{"compound": "beta-silicon nitride", "system": "C_Si, charge -3, spin 1/2, about C1 symmetry, nucleus: Si with 4 N at 1.72 to 1.77 Å, 2.92 Å from the atom with the most spin", "method": "DD-PBE0 on HSE06 geometries", "remark": "this charge is never the stable one", "net spin on the atom (in its Voronoi cell) [electrons]": 0.015}